Within RPBE//rev-vdW-DF2, the reaction chd* → cyclo[CH2CHCHCHCHCH]* + H* on Mo(110) precovered with 2.3 (Cp) per nm² (1.75 nm² cell, chd: 1,3-cyclohexadiene) (remark: the reactant is unbound in this method, so this means little) is found to have an intrinsic activation energy of the surface step, from the adsorbed reactant of 0.23 eV.
the reaction Ru(CH2CHCHCH2)(PhEt)* → Ru(CH2CHCHCH)(PhEt)* + H* on Ru(0001) precovered with 10.1 H per nm² (1.59 nm² cell, PhEt: ethylbenzene) was studied in rev-vdW-DF2 (remark: this method missed its lab check on clean surfaces' barriers; an adsorbate's ring lies on the surface, and has nearly left its metal; the search may have missed a lower arrangement of the layer), where its intrinsic activation energy of the surface step, from the adsorbed reactant equals 0.63 eV.
Within RPBE//rev-vdW-DF2, IrCl(CO)<sub>3</sub>* dissociation into IrCl(CO)<sub>2</sub>* and CO* on Ir(111) with 5.8 preadsorbed CH<sub>3</sub> per nm² (A = 1.03 nm²) (remark: an adsorbed state may be short-lived; the saddle has no imaginary mode on a rigid slab; the layer rearranges into a higher form than its reference, and a lower one may exist; the reactant is unbound in this method, so this means little) is found to have an intrinsic activation energy of the surface step, from the adsorbed reactant of 0.35 eV.
Within optB88-vdW//rev-vdW-DF2, (CH3)2NNH2* → CH3N(CH2)NH2* + H* on Cp-precovered Rh(111) (1.9 Cp/nm²) (1.57 nm² cell) (remark: the same calculation in rev-vdW-DF2 missed its lab check on clean surfaces' barriers) is found to have an intrinsic activation energy of the surface step, from the adsorbed reactant of 0.84 eV.
Within optB88-vdW//rev-vdW-DF2, the reaction Mo(N(CH3)2)4* → Mo(N(CH3)2)3* + N(CH3)2* on Si-terminated tetragonal MoSi2(112) precovered with 19.4 Mo per nm² (1.65 nm² cell) (remark: the same calculation in rev-vdW-DF2 missed its lab check on clean surfaces' barriers) is found to have an intrinsic activation energy of the surface step, from the adsorbed reactant of 0.23 eV and an E<sub>TS</sub> − E(gas-phase reactant) of -4.95 eV.